{"compound": "La3Bi7(010) slab", "space_group": "Cmmm", "system": "film thickness 13.1 Å", "method": "PBEsol", "N(E) within ~0.2 eV of E_F [states/eV per atom]": 0.527}
{"compound": "Sc2MoO6", "space_group": "P42/mnm", "system": "(001) surface, 13.9 Å film", "method": "r2SCAN+D3(BJ)-ATM", "calculated min. direct gap [eV]": 2.081}
{"compound": "NbVCu2Ge4", "space_group": "P4mm", "method": "TPSS", "N(E) within ~0.4 eV of E_F [states/eV per atom]": 0.299}
{"compound": "SrCuBiS3", "space_group": "Cmcm", "method": "r2SCAN", "unit cell dimension a [Å]": 3.994, "unit cell dimension b [Å]": 13.01, "lattice constant c [Å]": 10.49}
{"compound": "La4PtAu2Pb", "space_group": "Cm", "method": "HSE06", "N(E) within ~0.4 eV of E_F [states/eV per atom]": 0.666}
{"compound": "ScHf3C2S2(11-20) slab", "space_group": "P3m1", "system": "film thickness 6.7 Å", "method": "PBEsol", "surface energy [J/m^2]": 2.47}
{"compound": "MnAu7", "space_group": "I4/mmm", "method": "r2SCAN", "N(E) within ~0.4 eV of E_F [states/eV per atom]": 0.328, "largest atomic spin magnetic moment [μ_B]": 4.316}
{"compound": "Au2SnBi", "system": "(001) film, about 8 Å thick ({10-10} on the underlying hexagonal axes)", "method": "LDA", "vacuum work function [eV]": 4.56}
{"compound": "HfZr4CN4", "space_group": "I4mm", "system": "arsenic atom occupying a nitrogen lattice site (site 2 of 4), sublattice concentration 1/20", "method": "r2SCAN", "remark": "doubtful: two programs disagree under PBEsol", "substitutional energy [eV]": 4.60}
{"compound": "Ta2NbW4", "space_group": "Cm", "method": "r2SCAN", "N(E) within ~0.4 eV of E_F [states/eV per atom]": 0.640}
{"compound": "ZrSnTe4", "space_group": "Imma", "system": "neutral tin-on-tellurium antisite (next to 1 Sn and 2 Zr), 24 atoms per supercell", "method": "PBEsol", "N(E) within ~0.4 eV of E_F [states/eV per atom]": 0.462}
{"compound": "Ca2Au2Al", "space_group": "C2/c", "method": "r2SCAN+SOC", "remark": "doubtful: it includes the strain energy of another functional's geometry", "formation enthalpy [eV/atom]": -0.76}
{"compound": "HfPt6Ag", "space_group": "P4/mmm", "system": "neutral Ag-on-Pt antisite (next to 2 Ag, 2 Hf and 8 Pt), 32-atom cell", "method": "PBEsol", "N(E) within ~0.4 eV of E_F [states/eV per atom]": 0.730}
{"compound": "Cr5Al8", "space_group": "R3m", "system": "silicon atom occupying an aluminum lattice site (next to 9 Al and 3 Cr), sublattice concentration 1/16", "method": "LDA", "remark": "doubtful: it includes the strain energy of another functional's geometry", "substitutional energy [eV]": -1.16}
{"compound": "bismuth orthovanadate(100) slab", "space_group": "C2", "system": "film thickness 12.6 Å", "method": "AM05", "ionization potential [eV]": 7.35}
{"compound": "Y4SiSe3", "space_group": "I4/mmm", "system": "neutral vacancy on the selenium sublattice (site 2 of 2), 32-atom cell, chemical potentials of the pure elements", "method": "r2SCAN+SOC", "E_form [eV]": 4.67}
{"compound": "LaZrTaN3", "space_group": "P2_1/m", "system": "phosphorus atom occupying a nitrogen lattice site (4-fold site), sublattice concentration 1/12", "method": "HSE06", "N(E) within ~0.4 eV of E_F [states/eV per atom]": 0.230}
{"compound": "AcHO2", "space_group": "P21/m", "method": "HSEsol", "calculated band gap [eV]": 4.56}
{"compound": "V4Mo5", "space_group": "C2/m", "system": "neutral vacancy on the molybdenum sublattice (site 2 of 3), V-rich case, periodic cell with 36 atoms", "method": "MACE-MPA-0 (machine-learned potential)", "E_form [eV]": 3.42}
{"compound": "K2Li2ThS4", "space_group": "C2/m", "system": "barium atom occupying a potassium lattice site, sublattice concentration 1/8", "method": "HSE06", "calculated energy gap between occupied and unoccupied states [eV]": 0.000}
{"compound": "magnesium indium selenide", "space_group": "I-42m", "method": "HSE06", "calculated maximum gap around the Fermi energy [eV]": 1.993, "calculated energy gap between occupied and unoccupied states [eV]": 1.993}
{"compound": "CsRbHg3Sn2S8", "space_group": "P1", "method": "r2SCAN", "formation enthalpy [eV/atom]": -0.67}
{"compound": "BaAg2Zn2(100) slab", "space_group": "I4/mmm", "system": "film thickness 4.7 Å", "method": "WC", "surface energy [J/m^2]": 0.95}
{"compound": "Nb2W2S5Se3", "space_group": "P1", "system": "phosphorus atom occupying a selenium lattice site (site 1 of 3), sublattice concentration 1/6", "method": "r2SCAN", "N(E) within ~0.4 eV of E_F [states/eV per atom]": 0.496}